Computed values

| Compound | Space group | Case | Functional | Remark | Smallest-magnitude principal value of the ²⁷Al hyperfine tensor [MHz] | Intermediate-magnitude principal value of the ²⁷Al hyperfine tensor [MHz] | Largest-magnitude principal component of A(²⁷Al) [MHz] |
|---|---|---|---|---|---|---|---|
| wurtzite AlN | P63mc | Co on Al's site, charge -2, spin 1, about C1 symmetry, nucleus: Al with 4 N at 1.81 to 1.92 Å, 3.02 Å from the atom with the most spin | HSE06 | the isotropic part lacks core polarization | 3.05 | 3.56 | 5.42 |